First-principles data

A Pb_{Au} center in P-gold(I) bromide ((001)-oriented, in-plane biaxial strain of -1.6%, 1 of 16 sites doped) was studied in LDA (remark: doubtful), where its net spin magnetisation per cell equals 0.243 Bohr magnetons and its highest spin magnetic moment among all atomic sites equals 0.034 Bohr magnetons. Within r2SCAN, Cu substituting for Ni in LiNiGa2 in Fm-3m (1 in 8) is found to have an a of 5.856 Å, a mean distance between the dopant and its 8 nearest neighbours of 2.585 Å and a volumetric strain based on volume per atom of 0.956 %. Within SevenNet-0 (machine-learned potential), rutile vanadium dioxide(001) in P42/mnm (d_slab = 5.6 Å) is found to have a specific surface energy of 0.97 J/m². P substituting for Se (next to 3 Cd and 1 Mn) in CdMnSe2 in Cm (1 in 16) was studied in r2SCAN, where its net spin magnetisation per cell equals 1 Bohr magnetons and its highest spin magnetic moment among all atomic sites equals 4.295 Bohr magnetons.